Calculated properties

Compound  Symmetry  System  Method  Remark  Result
a-InGaZnO4 (low density, 5.24 g/cc)  -  In atom (neighbours O at 2.02, 2.05, 2.06 and 2.14 Å; nearest metal Zn at 3.15 Å; 2.72 Å from the defect) at interstitial H (charge 0; as H on metal; nearest metals Zn at 1.8 Å, In at 2.4 Å, Zn at 2.6 Å, In at 2.7 Å and Zn at 2.8 Å)  r²SCAN  a learned potential made the glass; the structure isn't a minimum in HSE06; this form is never the stable one in HSE06  net s spin on the atom (in its PAW sphere) -0.003 electrons; net p spin on the atom (in its PAW sphere) -0.004 electrons; net d spin on the atom (in its PAW sphere) 0.000 electrons
rock-salt zirconium mononitride  Fm-3m  Al-for-Zr substitution  GGA-PBEsol  not checked against measurements  change in formation energy at a hydrostatic volume change of -1.5% -138 meV; change in formation energy at a hydrostatic volume change of +1.5% 129 meV; change in formation energy at -2% biaxial strain in the (001) plane -355 meV; change in formation energy at +2% biaxial strain in the (001) plane 224 meV; change in formation energy at -1% strain under uniaxial stress along [100] -69 meV; change in formation energy at +1% strain under uniaxial stress along [100] 52 meV
a-Al2O3 with an OH site density of 7.2 sites/nm²  -  reaction HfCp2Cl2 → Hf(C5H5)2Cl* + Cl* (HfCp2Cl2 = dichlorobis(cyclopentadienyl)hafnium), A = 1.11 nm², P = 10 Pa  transition-state theory on rev-vdW-DF2//r2SCAN+rVV10  this method missed its lab check on sticking probabilities; one patch of a glass that a learned potential made; the slab has a lower form  log10 of the rate constant of the reaction from the adsorbed state in s⁻¹ (250 °C) 10.9
gaseous TiCl3Br⁻  -  doublet, anion of: bromotrichlorotitanium  ωB97X-D3(BJ)  -  Hirshfeld charge on the Ti atom 0.24 e; Hirshfeld charge on each Cl atom -0.31 e; Hirshfeld charge on the Br atom -0.32 e; Hirshfeld spin population on the Ti atom 0.90; Hirshfeld spin population on each Cl atom 0.03; Hirshfeld spin population on the Br atom 0.03
gaseous SbCl2(OEt)  -  name: dichloro(ethoxo)antimony  binary-encounter-Bethe (BEB) theory on Hartree-Fock orbitals with an ωB97M-V threshold  not checked against measurements  total electron-impact ionization cross section at 12 eV 0.229 Å²; total electron-impact ionization cross section at 15 eV 1.74 Å²; total electron-impact ionization cross section at 20 eV 5.49 Å²; total electron-impact ionization cross section at 30 eV 10.9 Å²; total electron-impact ionization cross section at 50 eV 15.4 Å²; total electron-impact ionization cross section at 70 eV 16.3 Å²
gas-phase dissociative electron attachment e⁻ + Cu(acac)2 → Cu(acac)⁻ + acac  -  acac: acetylacetonato  B2GP-PLYP-D3(BJ)//ωB97X-D3(BJ)  not checked against measurements  thermochemical threshold energy at 0 K 2.36 eV
atomic H adsorbed on GaAs(100)-(2×2), ending in As-S pairs  -  coverage of 0.78 nm⁻²  r2SCAN+rVV10  a bond of the surface opens  shortest bond from adsorbate H to surface S 1.37 Å
amorphous SiO2 with 4.1 OH per nm²  -  N atom (in C8H18N2W; bonded to C and W; one of 2 alike) of the adsorbed product of the step O-H* + O-W(NtBu)2(NMe2)* → (O)2W(NtBu)2* + HNMe2 (earlier: W(NtBu)2(NMe2)2 binds at O-H and loses NMe2 as HNMe2), coverage 0.69 per nm²  r2SCAN+rVV10  one small patch, and a learned potential made the glass; the surface is metastable, as it has a lower form; the product may have lower forms  bond length N-C 1.45 Å; bond length N-W 1.75 Å; height above the adsorbate-free surface's top heavy atom -0.4 Å
cubic molybdenum  Im-3m  tungsten replacing molybdenum at the pure edge (1/2)⟨111⟩ dislocation, b = 1/2⟨111⟩, line direction ⟨112⟩, slip plane (110), defect spacing of 7.7 Å along the line  RPBE on PBEsol geometries  the same calculation in r2SCAN missed its lab check in other metals; only the best place tried, as it's hardly bound or is repelled  binding energy to the dislocation (positive if they attract) 0.00 eV
tetragonal (P42/nmc) ZrO2 with Nb on 6.25% of the cation sites and N on 3.12% of the anion sites  -  stress-free, one quasi-random Zr30Nb2O62N2 cell  HSE06  not checked against measurements  calculated band gap (counting any defect levels) 4.88 eV
amorphous InGaZnO_x (In/Ga/Zn molar ratio 2/2/1)  -  Zn atom (bonded to 4 O; 3.26 Å from the defect) at interstitial H (charge -1; as H on metal; nearest metals Zn at 1.6 Å, In at 1.9 Å, In at 3.0 Å, Zn at 3.3 Å and Zn at 3.3 Å)  r²SCAN  not checked against measurements; a learned potential made the glass; usually not the lowest form at this charge; includes a lasting rearrangement of the glass; without the cell's charged background, about 0.2 eV higher per unit of positive charge; with the core hole its sign may differ  initial-state Zn 1s binding-energy shift (relative to its element's mean in the defect-free film) -0.15 eV; initial-state Zn 1s binding-energy shift (relative to the same atom without the defect) -0.70 eV
substitutional Si_Hf in the a-HfO2-based stack between W(110) electrodes, O excess 6.2 nm⁻²  -  within the amorphous HfO2 layer, d = 3.2 Å from the electrode's outermost plane, interface 1, 7 O neighbours, 8.8×10¹³ cm^-2  LAK  one site in one model  number of Bader electrons that the electrode gains from the defect 0.15; Bader charge of the Si atom 3.33 e
gas-phase reaction SiHCl3 → SiCl2 + HCl  -  -  optB88-vdW//PBE0-D3(BJ)  not checked against measurements  reaction enthalpy at 298 K 210.1 kJ/mol
(10-14)-oriented CoCl2 surface  -  reaction Co(py)* + pyridine(g) → Co(py)2* (py = pyridine) at a top Co atom (originally bonded to 5 Cl), cell area 1.49 nm²  rev-vdW-DF2//r2SCAN+rVV10  not checked against measurements  reaction energy of the ligand's uptake -0.66 eV
a-GaZnO (Ga:Zn = 1:2)  -  O atom (bonded to 3 Ga; 3.67 Å from the defect) at interstitial H (charge -1; as a hydroxyl; nearest metals Ga at 2.3 Å, Ga at 2.5 Å, Ga at 2.6 Å, Zn at 3.1 Å and Zn at 3.1 Å)  LAK on r2SCAN geometries  such values missed their lab check; a learned potential made the glass; metals trap two of the electrons, and in HSE06 such forms are almost never as stable as charge +1  quadrupole coupling C_Q of ¹⁷O 5.64 MHz
a-GaZnO (Ga:Zn = 1:1)  -  O atom (bonded to 2 Ga and 1 Zn at 1.85 to 2.05 Å), defect-free, melt-quenched sample 2  LAK on r2SCAN geometries  such values missed their lab check; a learned potential made the glass  quadrupole coupling C_Q of ¹⁷O 5.14 MHz
asymmetric 48.2° grain boundary (5 -7 1)/(-1 -1 1) (Σ15) in CsCl-type NiAl  -  -  r²SCAN  -  radius of the largest interstitial hole, to the nearest nucleus 2.11 Å
isolated neutral Li–Hg atom pair  -  μ < 0 if Hg is δ−, lowest-energy electronic solution found  scalar-relativistic r2SCAN  -  dipole moment (1.5 Å apart) -2.68 D; dipole moment (1.6 Å apart) -2.68 D; dipole moment (1.8 Å apart) 1.10 D; dipole moment (2 Å apart) 0.44 D; dipole moment (2.2 Å apart) -0.03 D; dipole moment (2.4 Å apart) -0.35 D
the reaction Ti(CH3)2Cp2(g) + 2 SiH2Cl2(g) → TiSi2(s) + 12/5 CpH(g) + 4/5 H2(g) + 4 HCl(g)  -  -  r2SCAN+rVV10//rev-vdW-DF2  this method missed its lab check, putting depositions too far uphill  electronic reaction energy 4.78 eV; reaction free energy with each gas at 1 bar (200 °C) 1.89 eV; reaction free energy with each gas at 1 bar (300 °C) 1.35 eV; reaction free energy with each gas at 1 bar (400 °C) 0.81 eV
gaseous ZrCl3(NMe2)  -  name: trichloro(dimethylamido)zirconium  ωB97M-V//ωB97X-D3(BJ)  not checked against measurements; a structure keeps a stray imaginary mode  adiabatic ionization energy 8.55 eV
cubic titanium mononitride  Fm-3m  unsupported Ø 0.48 nm nanowire with [111] axial orientation, made, modeled as a periodic Ti7N7 cell of 14 atoms  PBEsol on rescaled r2SCAN geometries  another spin state competes  density of states at the Fermi level 0.585 states/(eV atom)
monoclinic HZO  Pc  Br interstitial, atomically ordered alloy, minimum-energy site along the migration pathway  HSE06  a rival form or path lies close; not checked against measurements  relaxation volume (charge +1, Fermi level at the valence band top) 19.0 Å³; relaxation volume (charge +1, Fermi level at the conduction band bottom) 20.8 Å³
gas-phase ligand exchange MoH2Cp2 + Al(C2H5)3 → MoH(C2H5)Cp2 + AlH(C2H5)2  -  -  transition-state theory with Eckart tunneling on ωB97M-V//ωB97X-D3(BJ)  not checked against measurements  log10 of the reaction probability per collision (100 °C, high-pressure limit) -26.9; log10 of the reaction probability per collision (200 °C, high-pressure limit) -22.7; log10 of the reaction probability per collision (300 °C, high-pressure limit) -19.9; log10 of the reaction probability per collision (400 °C, high-pressure limit) -17.9
anatase TiO2 with 4 Ta for Ti and 1 Ti vacancy in 12 formula units  -  lowest arrangement found, stress-free, space group P1, the ideal anatase cell's axes a ≤ b  PBEsol on r2SCAN+rVV10 geometries  this method missed its lab check  optical permittivity along a 6.05; optical permittivity along b 6.00; optical permittivity along c 5.55
nitrogen-doped ZrO2, monoclinic P21/c polymorph, 3.12% anion-site substitution, 1.56% of O sites vacant as compensation  -  Zr32O61N2 cell, energetically most favorable orientation of this phase when held to the polar phase's (001) plane at +2% equibiaxial strain  GGA-PBEsol  not checked against measurements  mean static permittivity (at fixed strain) 20.5; static permittivity normal to the film (at fixed strain, with its long axis in the film's plane and its twofold axis in the film's plane) 22.7; mean optical permittivity 5.38; lowest principal static permittivity (at fixed strain) 17.7; middle principal static permittivity (at fixed strain) 21.2; highest principal static permittivity (at fixed strain) 22.7
B-doped wurtzite Al0.75Sc0.25N with B on 8.33% of cation sites  -  0% biaxially strained (0001) film, disorder represented by a single Al32Sc12B4N48 SQS, concerted polarization flip through the flat-layered hexagonal structure  r2SCAN+rVV10  -  spontaneous polarization (half the charge switched along c) 122.2 μC/cm²; mean travel of the anions relative to the cations 1.114 Å; effective charge of an anion over its travel -3.02 e
MeOH adsorbed on bare Ge(100), with buckled dimers (p(2×2))  -  coverage 0.78 per nm², intact  ωB97M-V//r2SCAN+rVV10  the same calculation in r2SCAN+rVV10 missed its lab check  adsorption energy (negative if bound) -0.97 eV
NHNH* dissociation to NHN* + H* at the (10-11) surface of ruthenium  -  -  RPBE//rev-vdW-DF2  -  activation barrier from the adsorbed reactant 1.01 eV; energy of the transition state relative to the gas-phase reactant -1.39 eV
zinc-blende GeSi  F-43m  Bi-for-Si substitution  HSE06  -  distance from the Bi atom to its nearest neighbour, Ge (charge +1) 2.63 Å; displacement of the Bi atom from the lattice site (charge +1) 0.06 Å
removal of one iodine atom from an isolated TaI2 molecule to leave TaI  -  -  B2GP-PLYP-D3(BJ)//ωB97X-D3(BJ)  not checked against measurements; includes a large, rough spin-orbit shift; a ground state's spin is unsure  bond dissociation energy at 0 K 4.16 eV
adsorbate-free β-Si3N4(10-10)  -  etch step *NH + HBr(g) → Br (on 1 Si) + *NH-H (HBr splitting its H-Br bond; once the site has reacted with 1 HBr), in-plane cell area of 1.32 nm²  transition-state theory on HSE06-D3(BJ)//r2SCAN+rVV10  not checked against measurements; a barrierless path may exist  log10 of the rate constant of crossing the barrier in s⁻¹ (from the adsorbed state, 25 °C) 10.9; log10 of the rate constant of crossing the barrier in s⁻¹ (from the adsorbed state, 250 °C) 11.3; log10 of the rate constant of crossing the barrier in s⁻¹ (from the adsorbed state, 600 °C) 11.5
one Sr atom on free-standing monolayer h-BN with a single B vacancy whose 3 rim atoms are replaced by O  -  -  r2SCAN+rVV10  not checked against measurements  barrier to pass through the sheet from where it lands 3.86 eV